compound; space group; case; method; remark; mean electron mass [m_e]; lab value
monoclinic BiAu2SbS4; Cc, no. 9; +0.5% axial strain in the [001] direction; DFT (PBE); doubtful; 0.85; -
monoclinic ordered Hf0.25Ti0.75O2; C2/m, no. 12; ε_biax = -1% in the (100) plane; GFN1-xTB (tight binding); doubtful: the result may have an error that comes from the set-up or the analysis; 1.38; -
tetragonal V2LaLiO7; I-4m2, no. 119; using the LiLaNb2O7 cell parameters; r2SCAN meta-GGA; -; 0.51; -
willemite-II Si3N4; -; applied [001]–[110] shear of +3.38%; DFT-LDA; doubtful; 0.63; Si3N4 (amorphous): electron mass = 0.5 m_e (film, approximate value)
B2 AuCs; -; at 2 GPa; GLLB-SC; -; 0.27; -
tetragonal ordered AlAs0.4Sb0.6; I-4m2, no. 119; -; mBJ; -; 0.22; -
Lu2YSc3O9; P3m1; +3% biaxial strain in the (0001) plane; MS2; -; 1.53; -
orthorhombic KCO2; Pbam, no. 55; -; revPBE; -; 1.66; -